Simulation summary

Mn2FeGa in P4/mmm / PBEsol / a: 3.816 Å / lattice constant c: 3.181 Å
Au3Ag8 in C2/m / r2SCAN+SOC (remark: doubtful: it includes the strain energy of another functional's geometry) / E_f: -0.1 eV atom⁻¹
InBiO2 in P63/mmc, (10-10) surface, 5.8 Å film / HISS (remark: doubtful) / work function φ: 3.8 eV
CaZnIn in P6̄2m / MACE-MPA-0 (machine-learned potential) (remark: without LO-TO splitting) / highest optical phonon frequency at Γ: 183 cm⁻¹
CaScS₂ in R3̄m, neutral Sc-site vacancy, 28-atom cell, chemical potentials of the pure elements / r2SCAN+D3(BJ)-ATM / defect formation enthalpy ΔH_f: 1.8 eV
RbTlIn2I4 in P2/m / optB88-vdW / V/N: 45 Å^3/atom
HfTiMoSi₆ in P2, neutral Si antisite on the Ti site, supercell of 36 atoms / HSE06 / DOS within ~0.4 eV of E_F: 0.248 states/eV per atom
Sc4Pt2Zn in R-3m, Zr substituting for Sc (11-fold site), 1 in 16 / r2SCAN / DOS within ~0.4 eV of E_F: 0.642 states/eV per atom
PbBi₂Po₄ in R3̄m, ultrathin sheet, N = 2 layers / r2SCAN+rVV10 / calculated energy gap: 0.4 eV
HfTi₄C₂N₃ in C2/m / r2SCAN / DOS within ~0.2 eV of E_F: 0.320 states/eV per atom
Hf2ZrTiSe8 in P3m1, neutral F interstitial, 36-atom cell / mBEEF / calculated energy of the lowest unoccupied state relative to the highest occupied state: 0.000 eV
La₃Pt₃Ge in P1̄ / mBEEF / DOS within ~0.4 eV of E_F: 0.717 states/eV per atom
Ga₄B₂N₄AsP in Cm / PBEsol (remark: doubtful) / ε(0): 12
Ni₈Sb(101) surface in I4/mmm, t_film = 12.9 Å / PET-OMat-S (machine-learned potential) / surface energy γ: 2.0 J m-2
Ti₂As, film with its surfaces parallel to the (001) planes, ≈14-Å-thick layer / r2SCAN / DOS within ~0.2 eV of E_F: 0.980 states/eV per atom
ditin trisulfide in P2₁/m, ultrathin sheet, 1-layer slab / r2SCAN+rVV10 / EA: 4.6 eV [expt.: Sn2S3 (Pnma): electron affinity 3.56 eV (single crystal, 300 K, XPS and IPES)]
HBiSe2O6, neutral O vacancy (site 4 of 6) in a sheet, 30-atom cell / HISS / calculated maximum gap around the Fermi energy: 3.968 eV / calculated energy of the lowest unoccupied state relative to the highest occupied state: 3.968 eV
NbWS₃Se in Pm, ultrathin sheet, 1-layer slab / TM (remark: doubtful) / work function φ: 5.6 eV
ordered LuSe₀.₇₅S₀.₂₅ in Pm3̄m / r2SCAN / V/N: 21 Å^3/atom
Y₂CS in R3̄m, neutral S-site vacancy, 28-atom cell, chemical potentials of the pure elements / vdW-DF3-opt2 (remark: doubtful: it includes the strain energy of another functional's geometry) / defect formation enthalpy ΔH_f: 4.8 eV
Ca₂CdI₆ in P3̄1m, ultrathin sheet, N = 2 layers / r2SCAN+D3(BJ) / cleavage energy: 0.2 J m-2
Sr2Ir2InSi in P4mm, neutral Ir-on-In antisite, 24-atom cell, from the pure elements / PET-OMAD-S (machine-learned potential) / defect formation enthalpy ΔH_f: 1.4 eV
Fe16IrAu in C2/m / MACE-MPA-0 (machine-learned potential) / E_f: 0.0 eV atom⁻¹
Y₃Au₂Ag₃ in P6̄2m / PBEsol / E_f: -0.6 eV atom⁻¹
double perovskite Sr2AlTaO6 in Fm-3m, Cr substituting for Ta, 1 in 4 / r2SCAN / a: 7.745 Å / ⟨d⟩ from the doped site to its 6 NNs: 1.898 Å / volumetric strain based on volume per atom: -1.864 %
MnFeSi in P3m1 / MS0 (remark: not the ground state) / maximum local spin moment: 2.015 Bohr magnetons
HfCu2 in P6/mmm, (10-11) surface, 11.2 Å film / HSE06 / calculated energy gap: 0.0 eV
YbVO₃(001) surface in Pnma, t_film = 7.8 Å / r2SCAN / work function φ: 4.4 eV
Ti2TaSb in P42/mmc, neutral Sb-on-Ta antisite, 32-atom cell, from the pure elements / rev-vdW-DF2 (remark: doubtful: it includes the strain energy of another functional's geometry) / defect formation enthalpy ΔH_f: 0.5 eV
Hf₂IrSi₂, film with its surfaces parallel to the (100) planes, film thickness ~8 Å, plane indexed on the ordered lattice, Ru replacing the outermost Ir atoms / HSE06 / DOS within ~0.2 eV of E_F: 0.424 states/eV per atom
Ti₄C₂AsP in P6̄m2 / AM05 / DOS within ~0.4 eV of E_F: 0.538 states/eV per atom
Hf₂S₂SeTe in Pm, ultrathin sheet, N = 2 layers / r2SCAN+D3(BJ) (remark: doubtful: the gap is so narrow that the bands may be crossed or inverted) / calculated smallest direct gap: 0.272 eV